First-principles data

At the TASK level, O-site N near the a-HfO2/a-InGa3Zn2O8 interface (1.5 Å from interface 1 in a-InGa3Zn2O8, coordinated by 2 Ga and 1 Hf) (remark: one site in one model; a metastable level in HSE06; the glass itself may hold the carrier; a nearby site is lower; a lower state of another sort isn't counted; includes a wider rearrangement of the stack; not converged with the cell's size; an unsure charge correction; the same calculation in HSE06 missed its lab check) shows a trap energy ET − EV for the +3/+2 transition, with respect to the a-InGa3Zn2O8 valence band of 2.55 eV. At the transition-state theory on r2SCAN+rVV10 level, the etch step (*Ge)GeF3 → *GeF + GeF2(g) (GeF2 leaving; once the site has reacted with 2 HF) on (110) surface of germanium with every outermost atom terminated by a single hydrogen atom (1.36 nm² surface cell) (remark: this method missed its lab check on barriers) shows a barrier-crossing rate constant at 25 °C, expressed as log10(k/s⁻¹) of 1.0, a barrier-crossing rate constant at 250 °C, expressed as log10(k/s⁻¹) of 6.3 and a barrier-crossing rate constant at 600 °C, expressed as log10(k/s⁻¹) of 9.1. According to r2SCAN + T-matrix and Boltzmann transport, I on C's site in C [Fd-3m] (charge +2, 1 unpaired electron, no free-carrier scattering) (remark: this method missed its lab check on dopants that give free carriers; leaves out scattering by the defect's spin or reorientation) has a lattice thermal conductivity at 300 K for a defect concentration of 1 × 10¹⁷ cm⁻³ of 2300 W m⁻¹ K⁻¹, a phonon heat conductivity for 1 × 10¹⁸ defects per cubic centimetre at 300 K of 2040 W m⁻¹ K⁻¹, a lattice thermal conductivity κl (300 K, 1e19 defects/cm³) of 1180 W m⁻¹ K⁻¹ and a lattice thermal conductivity at 300 K for a defect concentration of 1 × 10²⁰ cm⁻³ of 321 W m⁻¹ K⁻¹. According to PBEsol ΔSCF on r2SCAN+rVV10 geometries, a C atom (in C2H5; bonded to 3 H and C; one of 2 alike) of reacted GaEt3 (split into C2H5Ga (on Pt) and 2 × C2H5 (on Pt)) on clean Pt(111) (surface concentration Γ = 0.94 nm⁻²) (remark: not checked against measurements; other products may be lower) has a C 1s core-level shift vs. C bonded to 3 H and C in gaseous TEGa (adsorbate-free surface work function added) of -0.85 eV. According to r2SCAN on HSE06 geometries, Sr on Zr's site next to a vacancy of O in monoclinic ZrO2 [P21/c] (charge -1, spin 1/2, on the O site with 3 Zr at a mean 2.09 Å, about C1 symmetry, nucleus: O with 4 Zr at 2.17 to 2.33 Å, 2.18 Å from the atom with the most spin) has a nuclear quadrupole coupling constant of ¹⁷O of 0.64 MHz and a spin-up minus spin-down electron count in the atom's Voronoi cell of 0.078 electrons. At the HSE06 on r2SCAN geometries level, an In atom (bonded to 4 O and 1 H; to 5 O without the defect; 1.89 Å from the defect) at interstitial H (charge -1; as H on metal; nearest metals Zn at 1.6 Å, In at 1.9 Å, Ga at 3.4 Å, Zn at 3.5 Å and Zn at 3.5 Å) in amorphous In-Ga-Zn oxide (In:Ga:Zn = 2:1:2) (remark: such values missed their lab check, which had only other elements; a learned potential made the glass; usually not the lowest form at this charge) shows a ¹¹⁵In C_Q of -223 MHz. At the r2SCAN meta-GGA level, a Si dangling bond (backed by two O and one Si) with added OH near the interface of SiO2 on Si(001) (model 2) (at a depth of 0.9 Å in amorphous SiO2 from interface 1) (remark: one site in one model; this method missed its lab check) shows a length of the O-H bond, charge 0 of 0.967 Å, a harmonic O-H stretch wavenumber, charge state 0 of 3660 1/cm, an anharmonic ν(O-H), q = 0 of 3433 1/cm, a harmonic ν̃(O–D) for defect charge 0 of 2665 1/cm and a ν_anh(O-D), charge 0 of 2544 1/cm. At the level of a collision-limit estimate on ωB97M-V//PBE0-D3(BJ), the gas-phase reaction Ge(OAc)2 → Ge(OAc) + OAc (remark: not checked against measurements) shows a log10 k∞ (s⁻¹), upper bound, 200 °C of -26.4, a log10 k∞ (s⁻¹), upper bound, 300 °C of -18.4 and a log10 k∞ (s⁻¹), upper bound, 400 °C of -12.9. According to HSE06 ΔSCF on r2SCAN geometries, the complex formed by Al substituting for Y and a vacant O site in cubic Y2O3 [Ia-3] (charge -2, on the Y site with 6 O at 2.25 to 2.33 Å, atom: Y with 5 O at 2.24 to 2.44 Å, 2.2 Å from the defect) (remark: such values missed their lab check, which had only other elements) has an Y 3d BE shift referenced to the same crystallographic site in the pristine host of -1.48 eV and an Y 3d core-level binding energy shift relative to the average over Y sites in the perfect crystal of -1.50 eV. According to PBEsol + harmonic transition-state theory on rescaled r2SCAN geometries and vibrations, one additional O atom incorporated in an amorphous W36Si14N50 matrix (ensemble average over cells, tunneling effects ignored) (remark: not checked against measurements; for H in metallic glasses such barriers are mostly above the measured ones; a learned potential made the glass; may be off by several orders of magnitude) has a log₁₀ D (D in m²/s) at 25 °C of -62.9, a log₁₀ D (D in m²/s) at 100 °C of -51.6 and a log₁₀ D (D in m²/s) at 400 °C of -31.5. At the DD-r2SCAN level, Ag substituting for In in cubic In2O3 (6-fold O-coordinated In site, mean distance 2.19 Å, total magnetic moment 0 μB for q = 0 and 1 μB for q = -1) (remark: such values missed their lab check) shows a vertical transition energy for radiative electron capture, initial charge state 0 of 0.16 eV and a vertical electron photoionization energy of the defect in charge state -1 of 2.29 eV. At the transition-state theory with Eckart tunneling on ωB97M-V//ωB97X-D3(BJ) level, the gas-phase protolysis NbH3Cp2 + N2H4 → NbH3(NH2NH)Cp + CpH (remark: this method missed its lab check on rates) shows a base-10 logarithm of the high-pressure-limit probability of reaction per collision at 100 °C of -24.1, a base-10 logarithm of the high-pressure-limit probability of reaction per collision at 200 °C of -20.2, a base-10 logarithm of the high-pressure-limit probability of reaction per collision at 300 °C of -17.6 and a base-10 logarithm of the high-pressure-limit probability of reaction per collision at 400 °C of -15.7.